Computed values

* germanium tetrafluoride [#15]: rVV10 computed energy gap 5.0 eV
* RbTlCu4Cl4I2 [#6]: r2SCAN computed energy gap 2.6 eV
* ZrNbTi2Si4 [#47]: r2SCAN+rVV10 computed energy gap 0.0 eV
* Ca4Sn2S3O5 [Pm], +0.5% biaxial strain in the (001) plane: PBE0-1/3 computed energy gap 3.2 eV
* HfZrB4 [P6/mmm], -1% biaxial strain in the (10-10) plane: OFR2 computed energy gap 0.0 eV
* Sr2In2Bi [#65]: LAK computed energy gap 0.0 eV
* InAlZnO4 [#160], lattice parameters set to InGaZnO4 values: PBEsol computed energy gap 1.6 eV
* InSiS3 [#162], [1-100] axis strained by +3%, remaining dimensions unchanged: rev-vdW-DF2 computed energy gap 0.9 eV
* Pt6PbAl [P4/mmm]: r2SCAN-L computed energy gap 0.0 eV
* LiScPdGe [#215], -1.5% isotropic strain within the (111) plane: HSE06 computed energy gap 0.0 eV
* RhCuF6 [#12], C2/m atomic arrangement with 33% mixed pairs: rVV10 computed energy gap 0.0 eV
* ordered CdS0.25Se0.25Te0.5 [#25]: HSE06@PBE computed energy gap 1.2 eV
* La3ZnO [#221]: WC computed energy gap 0.0 eV
* MnTe2 [P63mc], on the lattice of TiTe2: r2SCAN+rVV10 computed energy gap 0.0 eV
* La4Rh2Cu3Au [#8]: MGGAC computed energy gap 0.0 eV
* NbV5 [#164], uniaxially strained by +2% along [0001]: LDA+SOC computed energy gap 0.0 eV
* BaSrGeAs2 [P21], +1.5% biaxial strain in the (001) plane: PBEsol computed energy gap 0.5 eV
* MoCu [Pnma]: HSE06 computed energy gap 0.0 eV
* CaSi2O5 [#63]: HSE06 computed energy gap 6.3 eV
* Hf2NbAl [#63]: PBEsol computed energy gap 0.0 eV
* YAuOSe [#67]: evGW0@PBEsol computed energy gap 0.8 eV
* W2MoCo3 [Pmm2], at 3 GPa: HSE06 computed energy gap 0.0 eV
* CsBi2NbSe6 [#12]: GW (G0W0@r2SCAN) computed energy gap 1.3 eV
* Ca4Ni4Al [#12], (010) plane strained biaxially by +1.5%, remaining dimensions unchanged: HSE06 computed energy gap 0.0 eV
* Sb2Se2Te [#160]: HSE06+D3 computed energy gap 0.6 eV
* Bi4SiSe8 [#216]: MS-B86bl computed energy gap 1.0 eV
* cesium uranyl chloride [#12]: M05 computed energy gap 5.0 eV
* Hg3HfSe2Br6 [#14]: rSCAN computed energy gap 2.4 eV
* WPd6Ga [#123]: r2SCAN computed energy gap 0.0 eV
* Bi5As4Te [Immm], at 2 GPa: PBEsol computed energy gap 0.0 eV
* LaPdMnGe2 [#119], 120° spiral magnetic order: AM05 computed energy gap 0.0 eV
* ordered Cs0.25K0.25Na0.5CdP [#107]: M06-SX computed energy gap 0.8 eV